Simulation summary

crystal  symmetry  functional  result
C7H14NNaO9P2  P-1, no. 2  r2SCAN+rVV10  elastic stiffness C45 1.2 GPa; elastic stiffness C46 2.0 GPa; elastic stiffness C56 2.9 GPa
Nb3Se3S  P6_3/m, no. 176  r²SCAN  elastic stiffness C11 130 GPa; elastic stiffness C12 42.2 GPa; elastic stiffness C13 66.7 GPa; elastic stiffness C33 181 GPa; elastic stiffness C44 64.3 GPa